DFT results

Within PET-OMat-S (machine-learned potential), ordered Hg0.5Zn0.5Se0.5Te0.5 in No. 160 is found to have a single-crystal elastic constant C44 of 15.50 GPa, a Poisson's ratio (Hill) of 0.321, a polycrystalline longitudinal elastic wave velocity vl of 3.110 km/s, a transverse acoustic velocity vT in polycrystalline form of 1.597 km/s and a θD from elastic constants of 171.1 K. BaCu2P2 in P4/nmm was studied in PET-OMat-S (machine-learned potential), where its single-crystal elastic constant C44 equals 63.69 GPa, its Poisson's ratio (Hill) equals 0.274, its polycrystalline longitudinal elastic wave velocity vl equals 4.625 km/s, its transverse acoustic velocity vT in polycrystalline form equals 2.582 km/s and its θD from elastic constants equals 324.1 K. LaNiGe2Si in No. 107 was studied in MACE-MPA-0 (machine-learned potential), where its single-crystal elastic constant C44 equals 61.83 GPa, its Poisson's ratio (Hill) equals 0.277, its polycrystalline longitudinal elastic wave velocity vl equals 4.980 km/s, its transverse acoustic velocity vT in polycrystalline form equals 2.766 km/s and its θD from elastic constants equals 346.5 K. KMg4Bi3 in No. 166 was studied in PET-MAD-S 1.6 (machine-learned potential), where its single-crystal elastic constant C44 equals 18.76 GPa, its Poisson's ratio (Hill) equals 0.227, its polycrystalline longitudinal elastic wave velocity vl equals 3.278 km/s, its transverse acoustic velocity vT in polycrystalline form equals 1.948 km/s and its θD from elastic constants equals 201.9 K. Within vdW-DF2, BeHg4Se5 in No. 82 is found to have a single-crystal elastic constant C44 of 19.49 GPa, a Poisson's ratio (Hill) of 0.340, a polycrystalline longitudinal elastic wave velocity vl of 2.900 km/s, a transverse acoustic velocity vT in polycrystalline form of 1.430 km/s and a θD from elastic constants of 153.7 K. Within PET-OMAD-S (machine-learned potential), AlPO4 in I-4 is found to have a single-crystal elastic constant C44 of 19.02 GPa, a Poisson's ratio (Hill) of 0.080, a polycrystalline longitudinal elastic wave velocity vl of 4.773 km/s, a transverse acoustic velocity vT in polycrystalline form of 3.225 km/s and a θD from elastic constants of 417.7 K. Experimentally, AlPO4 (α-quartz type, P3121) has a Poisson's ratio of 0.09 (298 K, Hill average from single-crystal constants, ultrasonic pulse), a longitudinal speed of sound of 5.29 km/s (298 K, Hill average from single-crystal constants, ultrasonic pulse), a transverse speed of sound of 3.55 km/s (298 K, Hill average from single-crystal constants, ultrasonic pulse) and a Debye temperature of 492.5 K (298 K, from elastic constants, ultrasonic pulse). Be5SSe4 in R3m was studied in SevenNet-l3i5+D3(BJ) (machine-learned potential), where its single-crystal elastic constant C44 equals 37.22 GPa, its Poisson's ratio (Hill) equals 0.294, its polycrystalline longitudinal elastic wave velocity vl equals 5.955 km/s, its transverse acoustic velocity vT in polycrystalline form equals 3.217 km/s and its θD from elastic constants equals 422.8 K. Within PET-OMat-S (machine-learned potential), Ti4RuPd in No. 123 is found to have a single-crystal elastic constant C44 of 73.35 GPa, a Poisson's ratio (Hill) of 0.307, a polycrystalline longitudinal elastic wave velocity vl of 5.744 km/s, a transverse acoustic velocity vT in polycrystalline form of 3.031 km/s and a θD from elastic constants of 403.1 K.